r2SCAN+rVV10 with HSE06 band edges gives Fm-3m PbF2(111) on F-43m InP(111)B, fit 2 a valence offset (film less substrate) of -2.93 eV and a conduction offset (film less substrate) of 1.12 eV.
r2SCAN+rVV10 with HSE06 band edges predicts that Mg$_{3}$NF$_{3}$(100) with an AlSb(110) overlayer has a valence offset (film less substrate) of 3.09 eV and a conduction offset (film less substrate) of -0.833 eV.
r2SCAN+rVV10 with HSE06 band edges predicts that monoclinic Ga$_{2}$O$_{3}$(100) with a Cu$_{2}$CdSnTe$_{4}$(103) overlayer has a valence offset (film less substrate) of 3.02 eV and a conduction offset (film less substrate) of -0.631 eV.
r2SCAN+rVV10 with HSE06 band edges gives BaSnO$_{3}$(100) with a La$_{2}$O$_{2}$Se(01$\bar{1}$1) overlayer a valence offset (film less substrate) of 1.32 eV and a conduction offset (film less substrate) of 2.00 eV.